At the HSE06 on r2SCAN geometries level, B on Si's site at the C core of the basal 90° Shockley partial in carborundum (SiC) [P63mc] (4H polytype, Burgers vector 1/3⟨1-100⟩, line along ⟨11-20⟩, glide plane (0001), core structure: glide set, with the single-period reconstruction, one defect per 12.3 Å of line) (remark: the same calculation in r2SCAN missed its lab check in Si) shows a binding energy to the dislocation (positive if they attract, Fermi level 0.51 eV above the valence band) of 1.67 eV and a binding energy to the dislocation (positive if they attract, Fermi level 2.61 eV above the valence band) of 0.52 eV.